DFT results

r²SCAN+rVV10 gives Pt3Al [R-3m] a calculated bandgap energy of 0.0 eV.